DFT results

- ZnGaInO4 [P2/m], zinc divacancy, Ga and Zn ordered in rows, charge -1, spin 1/2, about C1 symmetry, nucleus: In with 6 O at 2.07 to 2.30 Å, 3.9 Å from the atom with the most spin: HSE06 hybrid DFT ¹¹⁵In nuclear quadrupole coupling constant -249 MHz, EFG asymmetry parameter η 0.78, Voronoi spin population of the atom 0.000 electrons
- bixbyite In2O3 [Ia-3], interstitial O next to interstitial O, charge +1, spin 1/2, about C1 symmetry, nucleus: In with 6 O at 2.13 to 2.24 Å, 4.89 Å from the atom with the most spin: DD-PBE0 on HSE06 geometries ¹¹⁵In nuclear quadrupole coupling constant -82.2 MHz, Voronoi spin population of the atom 0.000 electrons